First-principles data

monoclinic Si₄TaTi (P2₁/m, No. 11), neutral Ti vacancy, 24-atom simulation cell, with respect to the elemental phases; PBE+rVV10L (remark: doubtful: it includes the strain energy of another functional's geometry); formation energy 1.85 eV
orthorhombic O₃Pb₂SSr₂ (Fmm2, No. 42), neutral S vacancy, 32-atom simulation cell, with respect to the elemental phases; rev-vdW-DF2; formation energy 3.13 eV